formula  space group  functional  result
SrNi3Sn2  P63/mmc  r2SCAN  ε2^inter(0.5 eV) 30; ε2^inter(0.75 eV) 21; ε2^inter(1 eV) 19; ε2^inter(1.25 eV) 15; ε2^inter(1.5 eV) 14; ε2^inter(2 eV) 9.9
Al5 Co4 Ru1  P4/mmm, no. 123  r2SCAN  Vzz at the Ru nucleus 3.08 ×10²¹ V/m²; ruthenium electric field gradient (EFG) asymmetry parameter 0.74; Ru NQCC (absolute value) 34.2 MHz; highest NQR transition frequency for Ru 9.45 MHz
F4 Ge2 O1  Cc, no. 9  r2SCAN with spin–orbit coupling  spin-orbit-induced spin splitting in the valence band 0.00 meV; conduction-band spin splitting 1 meV
RbCeIn2Cl6  R3  r2SCAN+U  μ_0M_s 0.033 T
La1 Zn2 Zr1  P4/mmm, no. 123  r2SCAN  avg. Bader vol. (La) 24.9 Å^3; avg. Bader vol. (Zr) 17.5 Å^3; avg. Bader vol. (Zn) 22.6 Å^3
Ba1 Ca1 Pt4  F-43m, no. 216  r2SCAN  cell volume per atom 20 Å³ per atom
Au1 Ru1 Sc2  P4/mmm, no. 123  r2SCAN  perceptual lightness L* 74; a* 7; b* 6; C* (CIELAB color) 9
Al5 Mn1 Sc1  P4/mmm, no. 123  r2SCAN  largest sphere-integrated spin magnetic moment 2.53 Bohr magnetons